First-principles data

Within HSE06, a (100) film of BaMgGa3 (about 14 Å thick, with Sn for the outermost Ga) is found to have a near-Fermi-level density of states (DOS, window half-width ≈ 0.2 eV) of 0.297 states/eV per atom.
orthorhombic Ca3InGa [Cmcm, no. 63] was studied in HSEsol, where its near-Fermi-level density of states (DOS, window half-width ≈ 0.2 eV) equals 0.385 states/eV per atom.
monoclinic Sc2CuGa2(010) surface [C2/m, no. 12] (slab thickness = 4.1 Å) was studied in r²SCAN, where its near-Fermi-level density of states (DOS, window half-width ≈ 0.2 eV) equals 0.883 states/eV per atom.
Within r²SCAN, the (110) surface of Ag3In2Sn2 [C2/m] (9.0 Å film) is found to have a near-Fermi-level density of states (DOS, window half-width ≈ 0.2 eV) of 0.347 states/eV per atom.
A (101) film of EuAgSeF (about 11 Å thick, with S for the outermost Se) was studied in r²SCAN, where its near-Fermi-level density of states (DOS, window half-width ≈ 0.2 eV) equals 1.765 states/eV per atom, its electron spin polarization in an energy window around EF equals 98.97 % and its highest spin magnetic moment among all atomic sites equals 6.795 Bohr magnetons.
Within HSE06, the (10-11) surface of Ir4Ni [R-3m] (7.0 Å film) is found to have a near-Fermi-level density of states (DOS, window half-width ≈ 0.2 eV) of 0.898 states/eV per atom.
The (11-20) surface of MgLaPt4Al2 [R-3m] (4.3 Å film) was studied in r²SCAN+rVV10 (remark: doubtful), where its near-Fermi-level density of states (DOS, window half-width ≈ 0.2 eV) equals 0.456 states/eV per atom.
Within PBEsol, the (110) surface of Ti3Fe4Ga [P4/mmm] (10.3 Å film) is found to have a near-Fermi-level density of states (DOS, window half-width ≈ 0.2 eV) of 0.866 states/eV per atom, an electron spin polarization in an energy window around EF of -43.35 % and a highest spin magnetic moment among all atomic sites of 1.590 Bohr magnetons.
Within PBEsol, a (100)-oriented film of NbNi8 (~11 Å thick ({110} of the parent cubic lattice), outermost Ni replaced by Pd) is found to have a near-Fermi-level density of states (DOS, window half-width ≈ 0.2 eV) of 1.240 states/eV per atom, an electron spin polarization in an energy window around EF of -34.68 % and a highest spin magnetic moment among all atomic sites of 0.297 Bohr magnetons.
Within r²SCAN+SOC, trigonal Rh2Au3Zn4(10-10) surface [P-3m1, no. 164] (slab thickness = 11.1 Å) is found to have a near-Fermi-level density of states (DOS, window half-width ≈ 0.2 eV) of 0.372 states/eV per atom.
rhombohedral Bi2SbTe(11-20) surface [R-3m, no. 166] (slab thickness = 11.5 Å) was studied in LDA (remark: doubtful), where its near-Fermi-level density of states (DOS, window half-width ≈ 0.2 eV) equals 0.247 states/eV per atom.
Within r²SCAN, orthorhombic TiSi(010) surface [Cmcm, no. 63] (slab thickness = 4.7 Å) is found to have a near-Fermi-level density of states (DOS, window half-width ≈ 0.2 eV) of 0.529 states/eV per atom.
orthorhombic CaMgNi2In4 [Amm2, no. 38] was studied in HSE06, where its near-Fermi-level density of states (DOS, window half-width ≈ 0.2 eV) equals 0.333 states/eV per atom.
Fe2CoNi [Pmmm] was studied in PBEsol, where its near-Fermi-level density of states (DOS, window half-width ≈ 0.2 eV) equals 1.104 states/eV per atom, its Fermi velocity averaged over the Fermi surface equals 2.793 10⁵ m/s, its electron spin polarization in an energy window around EF equals -36.24 %, its G_VRH equals 76.08 GPa, its Hill-averaged Young's modulus equals 201.1 GPa and its highest spin magnetic moment among all atomic sites equals 2.467 Bohr magnetons.
The (100) surface of SrAu2P [I-4m2] (8.7 Å film) was studied in PBEsol, where its near-Fermi-level density of states (DOS, window half-width ≈ 0.2 eV) equals 0.341 states/eV per atom.
The (010) surface of HfAuN [Pmmn] (10.1 Å film) was studied in MVS (remark: doubtful), where its near-Fermi-level density of states (DOS, window half-width ≈ 0.2 eV) equals 0.282 states/eV per atom.
Within HSE06, Ta4WMo [P4/mmm] is found to have a near-Fermi-level density of states (DOS, window half-width ≈ 0.2 eV) of 0.775 states/eV per atom.
The (10-10) surface of CeNiZn [P-62m] (5.9 Å film) was studied in PBEsol, where its near-Fermi-level density of states (DOS, window half-width ≈ 0.2 eV) equals 2.749 states/eV per atom, its electron spin polarization in an energy window around EF equals 56.57 % and its highest spin magnetic moment among all atomic sites equals 0.779 Bohr magnetons.
Within HSE06, hexagonal TaCo6Si6(10-11) surface [P6/mmm, no. 191] (slab thickness = 7.3 Å) is found to have a near-Fermi-level density of states (DOS, window half-width ≈ 0.2 eV) of 0.370 states/eV per atom.
Within r²SCAN, orthorhombic V3Ru5(100) surface [Pbam, no. 55] (slab thickness = 7.8 Å) is found to have a near-Fermi-level density of states (DOS, window half-width ≈ 0.2 eV) of 0.806 states/eV per atom.
cubic Ti2Rh6B(111) surface [Fm-3m, no. 225] (slab thickness = 9.0 Å) was studied in r²SCAN+rVV10, where its near-Fermi-level density of states (DOS, window half-width ≈ 0.2 eV) equals 0.916 states/eV per atom.
Within r²SCAN, tetragonal ScMn4P2(001) surface [P42/mnm, no. 136] (slab thickness = 9.1 Å) (remark: doubtful) is found to have a near-Fermi-level density of states (DOS, window half-width ≈ 0.2 eV) of 0.787 states/eV per atom.
monoclinic Sc4SbBi3(010) surface [P2/c, no. 13] (slab thickness = 8.3 Å) was studied in HSE06, where its near-Fermi-level density of states (DOS, window half-width ≈ 0.2 eV) equals 0.142 states/eV per atom.
Within r²SCAN, the (100) surface of HfGe2BiO8 [I-4m2] (10.2 Å film) is found to have a near-Fermi-level density of states (DOS, window half-width ≈ 0.2 eV) of 0.199 states/eV per atom.